Calculated properties

[HSE06] Ca₃Cu₁₂Sn₁₆VO₄₈ in No. 42 (remark: the magnetic order is undecided): magnetic moment per atom = 0.11 μ_B/atom
[r²SCAN+rVV10] A-site-ordered perovskite YCu₃Cr₄O₁₂: magnetic moment per atom = 0.00 μ_B/atom
[r2SCAN] SrCaZn2 in Pmc21: magnetic moment per atom = 0.00 μ_B/atom
[r2SCAN] Ca₃ZnAl₄O₁₀ in No. 29: magnetic moment per atom = 0.00 μ_B/atom